Computed values

compound; symmetry; functional; remark; E_mix (ref. Ba2Ta15O32 and Pb2Ta15O32, both R-3) [meV atom⁻¹]
rhombohedral BaPbTa15O32; R3, No. 146; PBEsol; doubtful: the cell and its end members may not have kept one structure; 1.055